Computed values

At the MACE-MPA-0+D3(BJ) (machine-learned potential) level, Al replacing Ge (Al<sub>Ge</sub>) in Na<sub>2</sub>In<sub>2</sub>GeSe<sub>6</sub> (Cc) (1/4 substitution) shows a ΔE<sub>sub</sub> of -1.04 eV.